Formula, Space group, Case, Theory, Remark, Result
Al3ScN4, R3m, "-2.25% biaxial strain in the (11-20) plane, other dimensions held", HSE06, -, "calculated direct gap E_g,dir 4.478 eV; strain energy per atom 17.88 meV per atom; mean biaxial stress (tension positive) -11.42 GPa"
HgBe2CdS4, I-42m, -, HSE06, -, V/N 19.4 Å³/atom
C2I4O2Pt2, C2/c, -, HSE06+D3(BJ), -, "calculated direct gap E_g,dir 2.643 eV"
CsCl-type PbSe, -, at 2 GPa, r²SCAN, -, mean Fermi velocity ⟨v_F⟩ 4.816 10⁵ m/s
Li2Mn2SnO6, Cmce, -, PBE+U, -, formation enthalpy -2.10 eV atom⁻¹
C4Te6, P21/c, -, r2SCAN+D3(BJ), doubtful: it includes the strain energy of another functional's geometry, formation enthalpy 0.81 eV atom⁻¹
Bi2CdS4, R-3m, -, TASK, -, calculated band gap 2.02 eV
VB3, R-3m, -, PET-OMat-S (machine-learned potential), -, formation enthalpy -0.45 eV atom⁻¹